Simulation summary

We ran r2SCAN on an O vacancy in the interfacial region between Al₂O₃ and the In-terminated InP(001) substrate (1.1 Å into the amorphous Al2O3 from interface 1, the upper cation-terminated (001) face of InP against Al2O3, at a site bonded to 2 Al + 1 In, Fermi level at the VBM of InP, against O2 molecules) (remark: one site in one model; not checked against measurements) and found that its formation energy (q = +1) is 3.78 eV and its formation energy (q = 0) is 4.71 eV.

When Be on C's site next to a vacancy of C in C (Fd-3m) (charge +1, spin 1/2, about Cs symmetry, nucleus: C with 3 C at 1.50 to 1.51 Å, 4.1 Å from the atom with the most spin) is calculated with HSE06 (remark: may not be the lowest state of this charge), the ¹³C Fermi contact term a is 67.7 MHz, the ¹³C anisotropic hyperfine parameter b (A∥ = a + 2b) is 26.9 MHz, the Voronoi spin population of the atom is 0.245 electrons, the spin-up minus spin-down s occupation in the atom's PAW sphere is 0.014 electrons and the PAW-sphere p spin population of the atom is 0.147 electrons.

We ran PBEsol on HSE06 geometries on Tc on Ga's site in InGaZnO4 (P2/m) (Ga and Zn ordered in rows, charge 0, spin 2, about Cs symmetry, nucleus: In with 6 O at 2.14 to 2.22 Å, 3.64 Å from the atom with the most spin, mean of 2 alike) and found that its indium-115 quadrupole coupling constant eQV_zz/h is 151 MHz and its Voronoi spin population of the atom is 0.007 electrons.

We ran HSE06-D3(BJ)//r²SCAN+rVV10 on the etch step (*N)2(*NH)SiF + HF(g) + H2O(g) → (*N)2SiF2···*NH2 + H2O(g) (HF adding across the Si-N back bond (to *NH), with H2O as the proton's relay; biaxially strained by -4%) on β-Si₃N₄(0001) with surface group densities of 6.0 nm⁻² for NH₂ and 6.0 nm⁻² for NH (simulation cell of 1.38 nm²) (remark: other bonds change too) and found that its computed Eg (thin slab with surface states, after the step, any gaseous product desorbed) is 4.24 eV, its vacuum-referenced energy of the slab's highest occupied state after reaction and desorption of any volatile product is -4.99 eV and its vacuum-aligned lowest unoccupied level of the product slab, free of gaseous products is -0.75 eV.

When reacted Ti(OiPr)4 (split into C9H21O3Ti (on Mo and O) and C3H7O (on Mo)) on Mo(110) slab with a p(2×1) array of O adatoms in threefold-coordinated hollows (½ monolayer) (surface concentration Γ = 0.55 nm⁻²) is calculated with r²SCAN on r²SCAN+rVV10 geometries (remark: other products may be lower), the work function (WF) of the surface with the adsorbed species is 4.04 eV.

We ran r²SCAN-D4/SMD//B3LYP-D4 with 12 explicit outer waters on the reaction [CeF₄(H₂O)₄](aq) ⇌ [CeF₄(OH)(H₂O)₂]⁻(aq) + H₂O + H⁺(aq) (remark: the same calculation in ωB97M-V/SMD missed its lab check; the method's mean absolute error on like measurements is 2.6 log units) and found that its acidity constant pK_a at 25 °C is 4.8.

When a surface Ir atom (bonded to 9 Ir, and to Al of the adsorbate; level with the adsorbate-free surface's top heavy atom) beside the adsorbed product of the step AlHMe2 → AlMe2* + H* on bare Ir(111) surface (surface concentration Γ = 0.98 nm⁻²) is calculated with r²SCAN ΔSCF on r²SCAN+rVV10 geometries (remark: its lab check passed, but had no case like this; the product may have lower forms), the Ir 4f7/2 core-level binding energy (CLBE, Fermi-level reference, aligned to one measured peak) is 60.31 eV, the Ir 4f7/2 binding energy shift relative to the substrate peak is -0.50 eV, the initial-state component of the Ir 4f7/2 binding energy shift with respect to the substrate line is -0.59 eV and the final-state term of ΔEB(Ir 4f7/2) relative to the substrate peak is 0.09 eV.

When the gas-phase ligand exchange TaH3(CH3O)2 + SiH4 → TaH4(CH3O) + SiH3OCH3 is calculated with transition-state theory with Eckart tunneling on ωB97M-V//ωB97X-D3(BJ) (remark: not checked against measurements; in ωB97M-V at 300 °C it's limited by the products' separation, so only an upper bound), the log10 k at 100 °C (high-pressure limit, k in cm³ molecule⁻¹ s⁻¹) is -25.4, the log10 k at 200 °C (high-pressure limit, k in cm³ molecule⁻¹ s⁻¹) is -21.6, the log10 k at 300 °C (high-pressure limit, k in cm³ molecule⁻¹ s⁻¹) is -19.3 and the log10 k at 400 °C (high-pressure limit, k in cm³ molecule⁻¹ s⁻¹) is -18.1.